First-principles data

Y$_{2}$O$_{2}$Te in I4/mmm, (110)-plane biaxial strain: +1% by PET-OMat-S (machine-learned potential) → energy relative to the unstrained cell 2.056 meV/atom, mean in-plane stress, positive in tension 1.660 GPa
CrTi2HfN4 in Cmmm, +1% uniaxial strain along [010] by HSE → magnetic moment 0.25 μB/atom
zirconium titanium nitride ZrTi$_{2}$N$_{3}$ in I4/mmm, uniaxial strain ∥ [110]: -0.75% by BLYP → volume 11.0 Å³/atom
IrBO$_{3}$ in R-3c by TM → formation energy -1.44 eV/atom
Y-Pd-Au-Zn compound Y$_{4}$PdAu$_{2}$Zn in R-3m, uniaxial strain ∥ [11-20]: -2% by r²SCAN → lattice constant c 24.80 Å, density 8.534 g/cm³, mean distance to the nearest neighbour 3.019 Å, shortest distance from Pd to its first shell of neighbours 3.028 Å, longest distance from Pd to its first shell of neighbours 3.099 Å, mean transverse strain 0.717 %
PbCrF6 in R-3m by BEEF-vdW → density of states within about 0.2 eV of the Fermi level 0.802 states/eV per atom, spin polarisation near the Fermi level 100 %, largest spin moment on one atom 1.967 μB
CoPtPdNi5 in P4/mmm by GGA-PBEsol → density of states within about 0.2 eV of the Fermi level 1.411 states/eV per atom, spin polarisation near the Fermi level -69.43 %, largest spin moment on one atom 1.860 μB
magnesium iridium oxide MgIr$_{2}$O$_{6}$ in Cmmm by MACE-MPA-0 (machine-learned potential) → shear modulus (Hill average) 64.73 GPa, Young's modulus (Hill average) 172.8 GPa, energy relative to the P42/mnm order 17.38 meV/atom, Poisson's ratio (Hill average) 0.334, longitudinal speed of sound in a polycrystal 5.570 km/s, transverse speed of sound in a polycrystal 2.779 km/s
Rb2InBiBr6 in Fm-3m by r²SCAN → volume 40.6 Å³/atom
Nb, (110)-plane biaxial strain: +1.6% by MACE-MPA-0 (machine-learned potential) → energy relative to the unstrained cell 0.509 meV/atom, mean in-plane stress, positive in tension 0.408 GPa
Bi$_{2}$Ge$_{2}$Se$_{7}$ in C2/m by r²SCAN → formation energy -0.13 eV/atom
iridium nickel silicide IrNiSi$_{4}$ in R-3m, uniaxial strain ∥ [0001]: -0.8% by r²SCAN → volume 14.1 Å³/atom
ordered YSi$_{1.25}$Ge$_{0.75}$ in C2, using the Y$_{4}$Sn$_{3}$Si$_{5}$ cell parameters by optPBE-vdW → theoretical band gap 0.00 eV
In5PAs4 in R-3m by PET-OMAD-S (machine-learned potential) → volume 22.2 Å³/atom
K$_{3}$SF in Pm-3m by HSE → formation energy -1.74 eV/atom
oxide argyrodite Li$_{6}$PO$_{5}$Br by SG4 → bulk modulus 61 GPa
MnCr$_{2}$SiSe$_{6}$ in R3 by GGA-PBEsol → density of states within about 0.2 eV of the Fermi level 0.408 states/eV per atom, spin polarisation near the Fermi level 49.67 %, largest spin moment on one atom 3.489 μB
Re3Ir in Pm-3m, +2% biaxial strain in the (001) plane by SCAN → density of states within about 0.2 eV of the Fermi level 0.671 states/eV per atom, mean Fermi velocity 5.991 10⁵ m/s, mean in-plane stress, positive in tension 11.33 GPa
rutile VO2 in P42/mnm, -0.75% uniaxial strain along [110] by HSE → largest spin moment on one atom 1.023 μB
Cr-Mn-Rh-Al compound CrMnRh$_{4}$Al$_{2}$ in P4/mmm by r²SCAN → longitudinal speed of sound in a polycrystal 6.246 km/s, transverse speed of sound in a polycrystal 3.444 km/s, elastic Debye temperature 479.8 K
molybdenum tungsten aluminum oxide Mo$_{2}$WAl$_{3}$O$_{12}$ in C2/m by GGA-PBEsol → volume 10.0 Å³/atom
AuIn$_{3}$As$_{2}$S$_{2}$ in P-4m2 by r²SCAN → volume 26.3 Å³/atom
Zr-Ga-Cd compound Zr$_{5}$GaCd$_{2}$ in I4/mcm by v2-sregTM → density of states within about 0.4 eV of the Fermi level 1.236 states/eV per atom
Cr-Fe compound Cr$_{3}$Fe in Cmcm by PET-OMat-S (machine-learned potential) → shear modulus (Hill average) 93.83 GPa, Young's modulus (Hill average) 240.2 GPa, Poisson's ratio (Hill average) 0.280, longitudinal speed of sound in a polycrystal 6.317 km/s, transverse speed of sound in a polycrystal 3.493 km/s, elastic Debye temperature 514.3 K
Ca-Mg-Ni-Ga compound CaMgNiGa$_{2}$ in P4/mmm by GGA-PBEsol → formation energy -0.30 eV/atom
Cs-Mg-Cd-Bi compound CsMg$_{3}$CdBi$_{3}$ in Pmm2 by MACE-MPA-0 (machine-learned potential) → formation energy -0.30 eV/atom
titanium gallium nitride Ti$_{3}$GaN$_{2}$ in P6$_{3}$/mmc by r2SCAN+SOC → density of states within about 0.4 eV of the Fermi level 0.469 states/eV per atom
Ba$_{2}$NCl in R-3m by r²SCAN → density 4.851 g/cm³, mean distance to the nearest neighbour 2.923 Å, lattice constant a 4.100 Å, lattice constant c 22.86 Å, mean distance from the Ba site to its 3 nearest neighbours 2.788 Å
nickel indium selenide Ni$_{3}$In$_{2}$Se$_{2}$ in R-3m, uniaxially strained by +1% along [1-100], zero transverse strain by GGA-PBEsol → mean distance to the nearest neighbour 2.406 Å, shortest distance from Ni to its first shell of neighbours 2.270 Å, longest distance from Ni to its first shell of neighbours 2.273 Å
La2Cu2AlInGa4 in Pmm2 by GGA-PBEsol → elastic Debye temperature 326.8 K
Pd-In-Sn compound Pd$_{3}$In$_{2}$Sn$_{3}$ in R-3m, under 5 GPa pressure by HSE → density of states within about 0.2 eV of the Fermi level 0.314 states/eV per atom
potassium lithium manganese oxide KLiMnO$_{2}$ in C2/m, antiferromagnetic order between adjacent (010) planes by GGA-PBEsol → magnetic moment 0.00 μB/atom